ordered Cd₀.₇₅Hg₀.₂₅Se₀.₅S₀.₂₅Te₀.₂₅ (Cm) / HSE06 / ΔHf -0.61 eV/atom
BeCu2SnSe4 (I-4) / SevenNet-0 (machine-learned potential) / ΔHf -0.42 eV/atom
ordered YSc₀.₅In₀.₅N₂ (P4/mmm) / r²SCAN / ΔHf -1.48 eV/atom
HgGa4P4Te (R3m) / r²SCAN / ΔHf -0.36 eV/atom
Ir₂PdIn₂Ga (I4mm) / AM05 (remark: doubtful: it includes the strain energy of another functional's geometry) / ΔHf -0.28 eV/atom
LaAu₂GeSi (I4mm) / GGA-PBEsol / ΔHf -0.69 eV/atom
Hf₈Pd (I4/mmm) / GGA-PBEsol / ΔHf -0.06 eV/atom
Ti₂Sn (P6₃/mmc) / HSE06 / ΔHf -0.38 eV/atom